Crystal & Case & Theory & Remark & E$_{coads}$ of both molecules before reaction, negative = bound [eV] & Energy of reaction between isolated reactants and isolated products [eV] & ΔE$_{rxn}$ from the separated reactants to the adsorbed products, prior to desorption [eV] & Energy change on desorption of both gaseous reaction products [eV] \\
\hline
α-cristobalite SiO2(101) with 4.9 single silanols per nm² & reaction O-HfCl3* + H2O + H2O → O-HfCl2(OH)* + HCl + H2O (co-reactant's ligand exchange; following O-H* + HfCl4 → O-HfCl3* + HCl; the grafted Hf is bonded to one O and one OH of the surface), 1.63 nm² cell & rev-vdW-DF2//r2SCAN+rVV10 & not checked against measurements & -1.72 & 0.21 & -0.58 & 0.79 \\